- orthorhombic cerium neptunium sulfide Ce₂Np₂S₇ [Imm2, no. 44]: DFT (r2SCAN) resistivity × MFP, worst axis 163 ×10⁻¹⁶ Ω m², spin polarization P of the electric current 100 %
- tetragonal Er₂Au₂In intermetallic [P4/mbm, no. 127]: DFT (r2SCAN) resistivity × MFP, worst axis 28.4 ×10⁻¹⁶ Ω m²
- tetragonal strontium nickel rhodium antimonide Sr₂NiRh₃Sb₄ [P4̄m2, no. 115]: DFT (r2SCAN) resistivity × MFP, worst axis 39.5 ×10⁻¹⁶ Ω m²
- monoclinic palladium copper germanide Pd₅CuGe [C2/c, no. 15]: DFT (r2SCAN) resistivity × MFP, worst axis 21.7 ×10⁻¹⁶ Ω m²
- Rh2NbSi [P4/mmm]: DFT (r2SCAN) resistivity × MFP, worst axis 17.0 ×10⁻¹⁶ Ω m²
- hexagonal calcium rhodium tin silicide Ca₃Rh₉Sn₃Si₂ [P6̄2m, no. 189]: DFT (r2SCAN) resistivity × MFP, worst axis 58.9 ×10⁻¹⁶ Ω m²
- monoclinic iron cobalt silicide Fe₈Co₂Si [C2/m, no. 12]: DFT (r2SCAN) resistivity × MFP, worst axis 13.7 ×10⁻¹⁶ Ω m², spin polarization P of the electric current 72 %
- orthorhombic La₂CuAu intermetallic [Pmn2₁, no. 31]: DFT (r2SCAN) resistivity × MFP, worst axis 35.8 ×10⁻¹⁶ Ω m²
- ScRhZn [P-62m]: DFT (r2SCAN) resistivity × MFP, worst axis 18.3 ×10⁻¹⁶ Ω m²
- tetragonal Rh₃Zn₅ intermetallic [I4/mmm, no. 139]: DFT (r2SCAN) resistivity × MFP, worst axis 20.3 ×10⁻¹⁶ Ω m²
- trigonal Ni₂SbTe [P3̄m1, no. 164]: r2SCAN+rVV10 resistivity × MFP, worst axis 33.6 ×10⁻¹⁶ Ω m²
- orthorhombic calcium palladium platinum germanide Ca₂PdPtGe₄ [Amm2, no. 38]: DFT (r2SCAN) resistivity × MFP, worst axis 19.4 ×10⁻¹⁶ Ω m²
- monoclinic calcium nickel phosphide Ca₂Ni₂P [C2/c, no. 15]: DFT (r2SCAN) resistivity × MFP, worst axis 78.9 ×10⁻¹⁶ Ω m²
- orthorhombic Zr₆TaIn₅ intermetallic [Cmmm, no. 65]: DFT (r2SCAN) resistivity × MFP, worst axis 33.5 ×10⁻¹⁶ Ω m²
- orthorhombic SrYGa₃ intermetallic [Cmcm, no. 63]: DFT (r2SCAN) resistivity × MFP, worst axis 80.3 ×10⁻¹⁶ Ω m²
- monoclinic molybdenum aluminum silicide Mo₃Al₄Si₂ [C2, no. 5]: DFT (r2SCAN) resistivity × MFP, worst axis 23.1 ×10⁻¹⁶ Ω m²